DFT results

ZnHgBe2Te4 (P3m1), Sb substituting for Te (next to 1 Be and 3 Zn), substituted fraction x = 1/16 | PBEsol | calculated width of the largest electronic gap close to EF: 0.701 eV | calculated energy gap between occupied and unoccupied states: 0.000 eV
GaSiSn2Bi2 (Pm) | MS-B86bl | density of states N(E) averaged over approximately EF ± 0.4 eV: 0.499 states/eV per atom
V2SrO6(001) (C2/c), film thickness 11.2 Å | vdW-DF2 | valence band maximum below the vacuum level: 7.00 eV
L21 InPd2Ti | HISS+SOC | calculated E_gap: 0.00 eV
BaZnTiSe4, (100) film, about 12 Å thick (on the ordered crystal's own axes), with S for the outermost Se | HISS | valence band maximum below the vacuum level: 6.61 eV
AlIn2Sb3 (Pmmn), neutral interstitial F, 24-atom supercell, referenced to the pure elements | TM (remark: doubtful: it includes the strain energy of another functional's geometry) | defect formation enthalpy ΔHf: -3.31 eV
Nb4Ru (R-3m) | LDA (VWN) | density of states N(E) averaged over approximately EF ± 0.4 eV: 0.697 states/eV per atom
In4Pd2Rh (I4/mmm), neutral missing Rh atom, 28-atom supercell, referenced to the pure elements | PET-OMat-S (machine-learned potential) | defect formation enthalpy ΔHf: 0.75 eV